{"compound": "amorphous phase of InGaZnO4 (3 K/ps quench)", "system": "O atom (bonded to 3 In and 1 Ga at 1.95 to 2.34 Å), quenched structure 7, no defects", "method": "HSE06 on r2SCAN geometries", "remark": "such values missed their lab check; a learned potential made the glass", "electric quadrupole coupling constant C_Q of the O-17 nucleus [MHz]": -2.80}